Calculated properties

| Crystal | Space group | Case | Functional | Remark | Result | experimental value |
|---|---|---|---|---|---|---|
| Sc6RuSe2 | P-62m | - | DFT-PBEsol | - | ΔE_f -0.9 eV/atom | - |
| KO2Cl | Cmcm | Te substitutional on Cl (Te_Cl), 1 out of 8 | hybrid DFT (HSE06) | - | a-axis lattice constant 6.255 angstrom; lattice constant b 6.550 angstrom; c 7.475 angstrom; average distance from the impurity site to the 2 nearest atoms 1.851 angstrom; volumetric strain based on volume per atom 1.785 % | - |
| CaGa2As2O7 | R32 | neutral As vacancy defect (Vac_As), 36-atom supercell | BEEF-vdW | - | net spin magnetization integrated over the cell 1 μB; largest local spin magnetic moment μ_spin 0.536 μB | - |
| Co11IrPd12 | P3m1 | - | r2SCAN+rVV10 | - | average DOS within approximately ±0.4 eV of the Fermi level 0.812 states/eV per atom; spin polarisation near the Fermi level -61.78 %; largest local spin magnetic moment μ_spin 2.196 μB | - |
| LaUAs2 | P4/mmm | - | r2SCAN+SOC | doubtful: the cells may be in different spin or electronic states, so their differences needn't come from the stated change | net magnetic moment μ 0.6 μ_B/atom | - |
| Sr2Ni3 | P-3m1 | - | MACE-MPA-0 (machine-learned potential) | - | elastic stiffness constant C44 7.85 GPa; ν_H 0.316 | - |
| elemental bismuth(10-10) slab | P63/mmc | film 9.3 angstroms in thickness | DFT (r2SCAN) | - | surface energy per unit area 0.2 J/m2 | Bi (phase not stated): mean surface energy = 0.55 J/m² (523 K) |
| ordered Rb0.5Na0.5MgP | P4mm | Sr substitutional on Rb (Sr_Rb), 1 out of 8 | ωB97X | doubtful: the k-mesh, or the interpolation on it, may be too coarse | calculated max. energy gap near E_F 2.904 eV; net spin magnetization integrated over the cell 1 μB; largest local spin magnetic moment μ_spin 0.019 μB | - |
| MgScZr(100) slab | I4mm | film 8.0 angstroms in thickness | DFT (LDA) | doubtful: it includes the strain energy of another functional's geometry | surface energy per unit area 1.7 J/m2 | - |
| VSn2(0001) slab | P6222 | film 4.9 angstroms in thickness | HSE12 | - | spin polarisation near the Fermi level -7.46 %; largest local spin magnetic moment μ_spin 3.084 μB | - |
| Y3Cu4Si4 | Immm | - | SevenNet-0 (machine-learned potential) | - | V/N 17 Å^3/atom | - |
| α-sodium monouranate(100) slab | - | film 8.5 angstroms in thickness | PBEsol+U+D3(BJ) | - | surface energy per unit area 0.9 J/m2 | - |
| ordered In0.2Al0.8P0.2Sb0.8 | I-4 | - | PET-OMAD-S (machine-learned potential) | - | ΔE_f -0.2 eV/atom | - |
| Cs2Ca2H2ClF3 | Fmmm | - | DFT (r2SCAN) | doubtful: the cell and its end members may not have kept one structure | mixing energy relative to CsCaHF2 and CsCaHCl2 in the P4/mmm structure 37.94 meV/atom | - |
| YPd4Sb2 | P42/mnm | - | DFT (r2SCAN) | - | average DOS within approximately ±0.4 eV of the Fermi level 0.455 states/eV per atom | - |
| Ca3Ag3As2P | P-62m | - | DFT (LDA) | - | elastic stiffness constant C44 49.95 GPa; highest Γ-point phonon frequency of the simulation cell 253.9 cm⁻¹; ν_H 0.252; isotropic aggregate V_P 4.929 km s⁻¹; polycrystalline shear wave velocity 2.836 km s⁻¹; Debye characteristic temperature from elastic data 348.2 K | - |
| BaYCo4P4 | P4/mmm | - | DFT (r2SCAN) | doubtful: the cells may be in different spin or electronic states, so their differences needn't come from the stated change | average DOS within approximately ±0.4 eV of the Fermi level 0.721 states/eV per atom | - |
| Co2Pd3Ni3 | Cm | - | DFT-PBEsol | - | average DOS within approximately ±0.4 eV of the Fermi level 1.252 states/eV per atom; spin polarisation near the Fermi level -63.37 %; largest local spin magnetic moment μ_spin 1.875 μB | - |
| titanium disulphide | I41/amd | Au substitutional on Ti (Au_Ti), 1 out of 8 | vdW-DF-C09 | doubtful: it includes the strain energy of another functional's geometry | energy of substitution 5.7 eV | - |
| MgScRhZn | F-43m | Pd substitutional on Rh (Pd_Rh), 1 out of 8 | DFT (r2SCAN) | - | average DOS within approximately ±0.4 eV of the Fermi level 0.560 states/eV per atom | - |
| SrNi3Ge2(10-10) slab | P63/mmc | film 3.5 angstroms in thickness | DFT-PBEsol | - | surface energy per unit area 1.7 J/m2 | - |
| AgIn5(110) slab | P4/mmm | film 9.2 angstroms in thickness | DFT (LDA) | doubtful | average DOS within approximately ±0.2 eV of the Fermi level 0.439 states/eV per atom | - |
| Sn2Si6C7Ge | Cm | N substituting for C (site 2 of 7), 1 in 14 | DFT-PBEsol | doubtful: the cell isn't fully relaxed | energy of substitution -0.5 eV | - |
| ZrAgAl(100) slab | Cmcm | film 9.3 angstroms in thickness | DFT (LDA) | doubtful: it includes the strain energy of another functional's geometry | surface energy per unit area 1.9 J/m2 | - |
| Au2Sn3(0001) slab | P63/mmc | film 13.1 angstroms in thickness | DFT-PBEsol | doubtful | work function φ 4.1 eV | - |
| Ca3InN3(001) slab | Cmcm | film 12.5 angstroms in thickness | TM | - | ionization energy 3.6 eV | - |
| ordered Ta1.5Nb1.5B4 | P-1 | - | DFT (r2SCAN) | - | density ρ 10.38 g/cm^3; mean nearest-neighbour distance 2.067 angstrom; a-axis lattice constant 4.551 angstrom; lattice constant b 4.551 angstrom; c 7.383 angstrom; avg. distance from Ta to its 7 NNs 2.420 angstrom | - |
| A15 Nb3Pt | Pm-3n | Mo substitutional on Pt (Mo_Pt), 1 out of 8 | DFT (r2SCAN) | - | energy of substitution 1.2 eV | - |
| HfTaVC2(11-20) slab | R3m | film 4.7 angstroms in thickness | PBEsol+DMFT | - | calculated band gap E_g 0.0 eV | - |
| Co4NiSi5 | P4/m | Cu substitutional on Ni (Cu_Ni), 1 out of 4 | DFT-PBEsol | - | average DOS within approximately ±0.4 eV of the Fermi level 0.548 states/eV per atom; spin polarisation near the Fermi level -3.19 %; net spin magnetization integrated over the cell 2.156 μB; largest local spin magnetic moment μ_spin 0.150 μB | - |
| Zr5FePt2 | Pbam | - | N12 | doubtful: it includes the strain energy of another functional's geometry | ΔE_f -0.6 eV/atom | - |
| In4GaAl2As7 | P1 | neutral Al on the As site (Al_As) (site 7 of 7), 28-atom supercell | vdW-DF-C09 | - | calculated energy gap between occupied and unoccupied states 0.000 eV | - |